First-principles data

compound & space group & case & functional & remark & result & expt. \\
\hline
SnKCsCl$_{6}$(110) slab & F-43m, #216 & 14.9-Å-thick slab & MACE-MPA-0 (machine-learned potential) & - & surface energy 0.07 J/m2 & - \\
ordered W$_{0.5}$Mo$_{0.5}$Te$_{2}$ & C2/m, #12 & nanosheet, 1L nanosheet & rev-vdW-DF2 & - & ionization energy 5.00 eV & - \\
ZnHgCdTe$_{3}$(010) slab & Cm, #8 & 4.6-Å-thick slab & GGA-PBE & - & surface energy 0.13 J/m2 & - \\
spinel cadmium chromium sulfide & - & neutral chromium on the cadmium site, supercell size: 28 atoms & PBEsol0 & - & calculated gap between filled and empty levels 1.779 eV; net spin moment of the cell 28 μB; largest spin moment on one atom 3.329 μB & - \\
MoNbSe$_{4}$ & P-6m2, #187 & substitutional tungsten on the molybdenum site, substituted fraction x = 1/4 & GFN1-xTB (tight binding) & doubtful: it relaxed to a cell whose proportions differ from the given one's by over 8% & density of states within about 0.4 eV of the Fermi level 0.529 states/eV per atom & - \\
TaNbP4 & Cm & (010) surface, 4.9 Å film & GGA-PBEsol & - & surface energy 2.17 J/m2 & - \\
TaSi$_{4}$C$_{5}$ & P3m1, #156 & neutral silicon on the tantalum site, supercell size: 40 atoms & GGA-PBEsol & - & density of states within about 0.4 eV of the Fermi level 0.145 states/eV per atom & - \\
zinc blende gallium(III) arsenide & F-43m, #216 & - & PW91 & doubtful: the k-mesh, or the interpolation on it, may be too coarse & longitudinal speed of sound in a polycrystal 4.739 km/s; transverse speed of sound in a polycrystal 2.787 km/s; elastic Debye temperature 319.3 K & longitudinal speed of sound = 5.24 km/s, transverse speed of sound = 3.35 km/s (300 K), Debye temperature = 350 K \\